[DFT-LDA] Ni₃GeSi₂, (001)-oriented film, approximately 8 Å in thickness, {101}-oriented with respect to the parent tetragonal axes: near-Fermi-level density of states (DOS, window half-width ≈ 0.2 eV) = 0.471 states/eV per atom
[DFT (PBEsol)] Y₃AuAl₃Ge₂ (space group P6̄2m), (101̄0) surface plane, 12.1 Å thick film (remark: doubtful): near-Fermi-level density of states (DOS, window half-width ≈ 0.2 eV) = 0.463 states/eV per atom
[DFT (PBEsol)] Ag3MnF7, (010) film, about 11 Å thick (on the ordered crystal's own axes), with Cu for the outermost Ag: near-Fermi-level density of states (DOS, window half-width ≈ 0.2 eV) = 0.185 states/eV per atom, spin polarization around the Fermi energy = 95.35 %, highest spin magnetic moment among all atomic sites = 2.812 Bohr magnetons
[DFT-LDA] TiIrCoAl (space group P4mm), (110) surface plane, 10.6 Å thick film: near-Fermi-level density of states (DOS, window half-width ≈ 0.2 eV) = 0.431 states/eV per atom
[r2SCAN meta-GGA] TaMo₂C (space group P6₃/mmc), (112̄0) surface plane, 6.0 Å thick film (remark: doubtful: the cells may differ in a second way, such as a distortion that only some of them made, so their differences needn't come from the stated change): near-Fermi-level density of states (DOS, window half-width ≈ 0.2 eV) = 0.666 states/eV per atom
[DFT (PBEsol)] Pt2AgCu4 (space group R3m): near-Fermi-level density of states (DOS, window half-width ≈ 0.2 eV) = 0.357 states/eV per atom, VRH shear modulus G = 71.67 GPa, E_Hill = 191.2 GPa, second-order elastic constant C11 = 336.3 GPa, second-order elastic constant C12 = 140.4 GPa, second-order elastic constant C13 = 119.5 GPa
[optB86b-vdW] CoAuSn₄, (101̄0)-oriented film, film thickness ~8 Å, {211}-oriented with respect to the parent cubic axes, Bi in place of the outermost Sn (remark: doubtful: a label or description may not fit the structure that was computed): near-Fermi-level density of states (DOS, window half-width ≈ 0.2 eV) = 0.531 states/eV per atom
[HSE06 hybrid DFT] Hf2PdCu2 (space group P4/mbm), (101) surface, 12.3 Å film: near-Fermi-level density of states (DOS, window half-width ≈ 0.2 eV) = 0.585 states/eV per atom
[DFT-LDA] Hf4Pd (space group I4/mmm): near-Fermi-level density of states (DOS, window half-width ≈ 0.2 eV) = 1.045 states/eV per atom
[HSE06 hybrid DFT] LaRuGe₃ (space group I4mm), (100) surface plane, 4.4 Å thick film: near-Fermi-level density of states (DOS, window half-width ≈ 0.2 eV) = 0.390 states/eV per atom
[DFT-LDA] PtAu3In2 (space group C2/m), (100) surface, 6.3 Å film: near-Fermi-level density of states (DOS, window half-width ≈ 0.2 eV) = 0.319 states/eV per atom
[HSE06 hybrid DFT] MoAs₂ (space group Cmc2₁), (100) surface plane, 9.7 Å thick film: near-Fermi-level density of states (DOS, window half-width ≈ 0.2 eV) = 0.344 states/eV per atom